compound & symmetry & system & theory & result \\
\hline
LaSc4InN6 & C2/m & - & PBEsol & cell volume per atom 13 A^3/atom \\
Ga7AlN8 & Cm & -1.5% uniaxial strain along [010], other dimensions held & HSE06@PBE & calculated E$_{g}$ (direct) 3.268 eV \\